First-principles data

1. methylated amorphous SiO2 with 2.8 Si-CH3/nm² and 1.4 OH/nm² (model of SiOCH), bis(ethylcyclopentadienyl)ruthenium adsorbed on a full inhibitor layer of (diethylamino)trimethylsilane (bound by SiMe3(NEt2) + H* → SiC3H9* + C4H11N; 0.7 per nm²), simulation cell cross-section 1.45 nm²: transition-state theory on r2SCAN+rVV10 (remark: not checked against measurements; one patch of a glass that a learned potential made; the slab may have a lower form; with estimated vibrations) Arrhenius activation energy for molecular desorption (250 °C) 0.64 eV, log10 of the frequency factor for molecular desorption in s⁻¹ at 250 °C 18.2, log10 of the first-order rate constant for molecular desorption in s⁻¹ at 150 °C 10.5, log10 of the first-order rate constant for molecular desorption in s⁻¹ at 250 °C 12.0, log10 of the first-order rate constant for molecular desorption in s⁻¹ at 350 °C 13.0
2. a-Si3N4 with 4.3 NH2/nm² and 4.3 NH/nm², methanesulfonic acid adsorbed, simulation cell cross-section 1.16 nm²: transition-state theory on HSE06-D3(BJ)//r2SCAN+rVV10 (remark: not checked against measurements; one patch of a glass that a learned potential made; the slab has a lower form) Arrhenius activation energy for molecular desorption (250 °C) 1.12 eV, log10 of the first-order rate constant for molecular desorption in s⁻¹ at 150 °C 4.1, log10 of the first-order rate constant for molecular desorption in s⁻¹ at 250 °C 6.7, log10 of the first-order rate constant for molecular desorption in s⁻¹ at 350 °C 8.4, log10 of the first-order rate constant for molecular desorption in s⁻¹ at 450 °C 9.6